Calculations on tetragonal B<sub>7</sub>NP<sub>6</sub> (space group I-4m2, No. 119) with PET-MAD-S 1.6 (machine-learned potential) yield a second-order elastic constant C<sub>11</sub> of 415.2 GPa, a second-order elastic constant C<sub>12</sub> of 29.63 GPa, a second-order elastic constant C<sub>13</sub> of 93.60 GPa, a second-order elastic constant C<sub>33</sub> of 371.9 GPa and a second-order elastic constant C<sub>44</sub> of -8732 GPa.
With GGA-PBEsol, we obtain for ScNaSSe (space group R3m) (remark: doubtful: the cell is unstable against strain in DFT) a second-order elastic constant C<sub>11</sub> of 87.07 GPa, a second-order elastic constant C<sub>12</sub> of 29.77 GPa, a second-order elastic constant C<sub>13</sub> of 24.11 GPa, a second-order elastic constant C<sub>33</sub> of 103.6 GPa and a second-order elastic constant C<sub>44</sub> of -13.99 GPa.
With MACE-MPA-0 (machine-learned potential), we obtain for hexagonal CTaV<sub>2</sub> (space group P6<sub>3</sub>/mmc, No. 194) a second-order elastic constant C<sub>11</sub> of 258.2 GPa, a second-order elastic constant C<sub>12</sub> of 299.7 GPa, a second-order elastic constant C<sub>13</sub> of 181.5 GPa, a second-order elastic constant C<sub>33</sub> of 361.3 GPa and a second-order elastic constant C<sub>44</sub> of 14.73 GPa.
Calculations on rhombohedral Pt<sub>3</sub>S<sub>2</sub> (space group R32, No. 155) with MACE-MPA-0 (machine-learned potential) yield a second-order elastic constant C<sub>11</sub> of 157.8 GPa, a second-order elastic constant C<sub>12</sub> of 131.8 GPa, a second-order elastic constant C<sub>13</sub> of 86.06 GPa, a second-order elastic constant C<sub>33</sub> of 194.0 GPa and a second-order elastic constant C<sub>44</sub> of -26.92 GPa.
With GGA-PBEsol, we obtain for cubic BaH<sub>6</sub>IrLi (space group F-43m, No. 216) a second-order elastic constant C<sub>11</sub> of 66.15 GPa, a second-order elastic constant C<sub>12</sub> of 24.08 GPa and a second-order elastic constant C<sub>44</sub> of -394.4 GPa.
With GGA-PBEsol, we obtain for trigonal As<sub>2</sub>In<sub>3</sub> (space group P-3m1, No. 164) (remark: doubtful: the cell is unstable against strain in DFT) a second-order elastic constant C<sub>11</sub> of 52.40 GPa, a second-order elastic constant C<sub>12</sub> of 77.75 GPa, a second-order elastic constant C<sub>13</sub> of 35.74 GPa, a second-order elastic constant C<sub>33</sub> of 40.43 GPa and a second-order elastic constant C<sub>44</sub> of 27.98 GPa.
With MACE-MPA-0 (machine-learned potential), we obtain for trigonal C<sub>2</sub>MoTa (space group P3m1, No. 156) (remark: doubtful: the cell is unstable against strain in DFT) a second-order elastic constant C<sub>11</sub> of 245.9 GPa, a second-order elastic constant C<sub>12</sub> of 309.7 GPa, a second-order elastic constant C<sub>13</sub> of 162.8 GPa, a second-order elastic constant C<sub>33</sub> of 355.6 GPa and a second-order elastic constant C<sub>44</sub> of 82.70 GPa.
Calculations on rhombohedral As<sub>3</sub>Ga<sub>4</sub>InN<sub>2</sub> (space group R3m, No. 160) with SevenNet-0 (machine-learned potential) yield a second-order elastic constant C<sub>11</sub> of 68.79 GPa, a second-order elastic constant C<sub>12</sub> of 73.77 GPa, a second-order elastic constant C<sub>13</sub> of 45.96 GPa, a second-order elastic constant C<sub>33</sub> of 117.2 GPa and a second-order elastic constant C<sub>44</sub> of 22.25 GPa.
With PET-MAD-S 1.6 (machine-learned potential), we obtain for trigonal Br<sub>6</sub>InRbSn (space group P312, No. 149) a second-order elastic constant C<sub>11</sub> of 21.41 GPa, a second-order elastic constant C<sub>12</sub> of 18.61 GPa, a second-order elastic constant C<sub>13</sub> of 8.92 GPa, a second-order elastic constant C<sub>33</sub> of 8.62 GPa, a second-order elastic constant C<sub>44</sub> of 5.92 GPa and an ω<sub>max</sub>(Γ) of the simulation cell of 175.3 cm^-1.
With HSE, we obtain for cubic AlIrMnPt (space group F-43m, No. 216) (remark: doubtful: the cell is unstable against strain in DFT) a second-order elastic constant C<sub>11</sub> of 188.9 GPa, a second-order elastic constant C<sub>12</sub> of 219.6 GPa and a second-order elastic constant C<sub>44</sub> of 124.5 GPa.
Calculations on tetragonal PbSn<sub>4</sub> (space group I4/m, No. 87) with GGA-PBEsol yield a second-order elastic constant C<sub>11</sub> of 59.97 GPa, a second-order elastic constant C<sub>12</sub> of 42.48 GPa, a second-order elastic constant C<sub>13</sub> of 56.56 GPa, a second-order elastic constant C<sub>33</sub> of 49.21 GPa and a second-order elastic constant C<sub>44</sub> of 16.35 GPa.
With GGA-PBEsol, we obtain for tetragonal As<sub>2</sub>In<sub>3</sub>KTe<sub>2</sub> (space group P-4m2, No. 115) (remark: doubtful: the cell is unstable against strain in DFT) a second-order elastic constant C<sub>11</sub> of 59.87 GPa, a second-order elastic constant C<sub>12</sub> of 11.03 GPa, a second-order elastic constant C<sub>13</sub> of 24.85 GPa, a second-order elastic constant C<sub>33</sub> of 55.61 GPa and a second-order elastic constant C<sub>44</sub> of -42.64 GPa.
With HSE, we obtain for tetragonal AsLaTa (space group P4/nmm, No. 129) a second-order elastic constant C<sub>11</sub> of 129.6 GPa, a second-order elastic constant C<sub>12</sub> of 145.5 GPa, a second-order elastic constant C<sub>13</sub> of 51.62 GPa, a second-order elastic constant C<sub>33</sub> of 125.2 GPa and a second-order elastic constant C<sub>44</sub> of 55.35 GPa.
Calculations on TiRh2In (space group P4/mmm) with GGA-PBEsol (remark: doubtful: the cell is unstable against strain in DFT) yield a second-order elastic constant C<sub>11</sub> of 202.5 GPa, a second-order elastic constant C<sub>12</sub> of 222.3 GPa, a second-order elastic constant C<sub>13</sub> of 160.1 GPa, a second-order elastic constant C<sub>33</sub> of 237.7 GPa and a second-order elastic constant C<sub>44</sub> of 74.08 GPa.
With PET-OMAD-S (machine-learned potential), we obtain for Ba2BN2Cl (space group R-3m) a second-order elastic constant C<sub>11</sub> of 72.16 GPa, a second-order elastic constant C<sub>12</sub> of 37.28 GPa, a second-order elastic constant C<sub>13</sub> of 29.16 GPa, a second-order elastic constant C<sub>33</sub> of 54.56 GPa and a second-order elastic constant C<sub>44</sub> of -1.56 GPa.
Calculations on cubic AgBaZn<sub>2</sub> (space group Fm-3m, No. 225) with MACE-MPA-0 (machine-learned potential) (remark: doubtful: the cell is unstable against strain in DFT) yield a second-order elastic constant C<sub>11</sub> of 30.20 GPa, a second-order elastic constant C<sub>12</sub> of 23.73 GPa and a second-order elastic constant C<sub>44</sub> of -36.30 GPa.
With GGA-PBEsol, we obtain for tetragonal BKNa<sub>2</sub>P<sub>2</sub> (space group I4/mmm, No. 139) (remark: doubtful: the cell is unstable against strain in DFT) a second-order elastic constant C<sub>11</sub> of 40.02 GPa, a second-order elastic constant C<sub>12</sub> of 7.91 GPa, a second-order elastic constant C<sub>13</sub> of 20.83 GPa, a second-order elastic constant C<sub>33</sub> of 57.44 GPa and a second-order elastic constant C<sub>44</sub> of -8.94 GPa.
With PET-MAD-S 1.6 (machine-learned potential), we obtain for cubic IrTiZn<sub>2</sub> (space group F-43m, No. 216) a second-order elastic constant C<sub>11</sub> of 151.9 GPa, a second-order elastic constant C<sub>12</sub> of 155.4 GPa and a second-order elastic constant C<sub>44</sub> of 70.32 GPa.
Calculations on FrBiBr6 (space group R-3) with SOGGA yield a second-order elastic constant C<sub>11</sub> of 17.33 GPa, a second-order elastic constant C<sub>12</sub> of 5.78 GPa, a second-order elastic constant C<sub>13</sub> of 9.65 GPa, a second-order elastic constant C<sub>33</sub> of 32.60 GPa and a second-order elastic constant C<sub>44</sub> of -0.58 GPa.
Calculations on cubic BaPdTe (space group F-43m, No. 216) with PET-OMat-S (machine-learned potential) (remark: doubtful: the cell is unstable against strain in DFT) yield a second-order elastic constant C<sub>11</sub> of 85.21 GPa, a second-order elastic constant C<sub>12</sub> of 25.83 GPa and a second-order elastic constant C<sub>44</sub> of -97.51 GPa.
Calculations on trigonal IrLiO<sub>2</sub> (space group P-3m1, No. 164) with DFT-LDA (remark: doubtful: the cell is unstable against strain in DFT) yield a second-order elastic constant C<sub>11</sub> of 247.3 GPa, a second-order elastic constant C<sub>12</sub> of 81.26 GPa, a second-order elastic constant C<sub>13</sub> of 34.75 GPa, a second-order elastic constant C<sub>33</sub> of 227.7 GPa and a second-order elastic constant C<sub>44</sub> of -5.14 GPa.
Calculations on tetragonal Mg<sub>2</sub>TaTi (space group P4/mmm, No. 123) with MACE-MPA-0 (machine-learned potential) yield a second-order elastic constant C<sub>11</sub> of 160.2 GPa, a second-order elastic constant C<sub>12</sub> of 39.28 GPa, a second-order elastic constant C<sub>13</sub> of 54.33 GPa, a second-order elastic constant C<sub>33</sub> of 116.8 GPa and a second-order elastic constant C<sub>44</sub> of 60.34 GPa.
Calculations on tetragonal AlCuMo<sub>2</sub> (space group P4/mmm, No. 123) with GGA-PBEsol (remark: doubtful: the cell is unstable against strain in DFT) yield a second-order elastic constant C<sub>11</sub> of 230.3 GPa, a second-order elastic constant C<sub>12</sub> of 277.2 GPa, a second-order elastic constant C<sub>13</sub> of 131.8 GPa, a second-order elastic constant C<sub>33</sub> of 305.9 GPa and a second-order elastic constant C<sub>44</sub> of 115.2 GPa.
With PET-OMAD-S (machine-learned potential), we obtain for WTaCu2 (space group P-6m2) (remark: doubtful: the cell is unstable against strain in DFT) a second-order elastic constant C<sub>11</sub> of 237.2 GPa, a second-order elastic constant C<sub>12</sub> of 277.8 GPa, a second-order elastic constant C<sub>13</sub> of 123.2 GPa, a second-order elastic constant C<sub>33</sub> of 334.0 GPa and a second-order elastic constant C<sub>44</sub> of 58.63 GPa.
With vdW-DF2, we obtain for tetragonal Ca<sub>2</sub>CuF<sub>2</sub>O<sub>2</sub> (space group I4/mmm, No. 139) (remark: doubtful: the cell is unstable against strain in DFT) a second-order elastic constant C<sub>11</sub> of 181.0 GPa, a second-order elastic constant C<sub>12</sub> of 59.04 GPa, a second-order elastic constant C<sub>13</sub> of 43.31 GPa, a second-order elastic constant C<sub>33</sub> of 190.3 GPa and a second-order elastic constant C<sub>44</sub> of -104.2 GPa.
Calculations on rhombohedral cesium nitrate (space group R32, No. 155) with r²SCAN yield a second-order elastic constant C<sub>11</sub> of 22.54 GPa, a second-order elastic constant C<sub>12</sub> of 12.46 GPa, a second-order elastic constant C<sub>13</sub> of 13.17 GPa, a second-order elastic constant C<sub>33</sub> of 14.74 GPa and a second-order elastic constant C<sub>44</sub> of 2.19 GPa.
Calculations on LuTaO4 (space group I41/a) with GGA-PBEsol (remark: doubtful: the cell is unstable against strain in DFT) yield a second-order elastic constant C<sub>11</sub> of 280.2 GPa, a second-order elastic constant C<sub>12</sub> of 142.1 GPa, a second-order elastic constant C<sub>13</sub> of 69.27 GPa, a second-order elastic constant C<sub>33</sub> of 231.6 GPa and a second-order elastic constant C<sub>44</sub> of 26.47 GPa.
With MACE-MPA-0 (machine-learned potential), we obtain for rhombohedral AuO<sub>3</sub>V (space group R-3, No. 148) (remark: doubtful: the cell is unstable against strain in DFT) a second-order elastic constant C<sub>11</sub> of 145.1 GPa, a second-order elastic constant C<sub>12</sub> of 119.0 GPa, a second-order elastic constant C<sub>13</sub> of 62.13 GPa, a second-order elastic constant C<sub>33</sub> of 122.8 GPa and a second-order elastic constant C<sub>44</sub> of -57.18 GPa.
Calculations on trigonal Br<sub>6</sub>IrLiRb<sub>2</sub> (space group P-3m1, No. 164) with PET-OMat-S (machine-learned potential) yield a second-order elastic constant C<sub>11</sub> of 19.11 GPa, a second-order elastic constant C<sub>12</sub> of 5.54 GPa, a second-order elastic constant C<sub>13</sub> of 0.91 GPa, a second-order elastic constant C<sub>33</sub> of 19.03 GPa and a second-order elastic constant C<sub>44</sub> of 0.25 GPa.
With GGA-PBEsol, we obtain for tetragonal F<sub>6</sub>K<sub>2</sub>NaZn (space group I4/m, No. 87) a second-order elastic constant C<sub>11</sub> of 67.39 GPa, a second-order elastic constant C<sub>12</sub> of 35.03 GPa, a second-order elastic constant C<sub>13</sub> of 30.05 GPa, a second-order elastic constant C<sub>33</sub> of 76.66 GPa and a second-order elastic constant C<sub>44</sub> of -0.92 GPa.
With PET-OMat-S (machine-learned potential), we obtain for HfMoNiSi2 (space group I-4m2) (remark: doubtful: the cell is unstable against strain in DFT) a second-order elastic constant C<sub>11</sub> of 59.24 GPa, a second-order elastic constant C<sub>12</sub> of 274.3 GPa, a second-order elastic constant C<sub>13</sub> of 156.5 GPa, a second-order elastic constant C<sub>33</sub> of 266.1 GPa and a second-order elastic constant C<sub>44</sub> of 57.82 GPa.
With SevenNet-l3i5 (machine-learned potential), we obtain for hexagonal Ag<sub>3</sub>LaPt<sub>2</sub> (space group P6/mmm, No. 191) a second-order elastic constant C<sub>11</sub> of 103.3 GPa, a second-order elastic constant C<sub>12</sub> of 140.0 GPa, a second-order elastic constant C<sub>13</sub> of 74.45 GPa, a second-order elastic constant C<sub>33</sub> of 188.2 GPa and a second-order elastic constant C<sub>44</sub> of 36.51 GPa.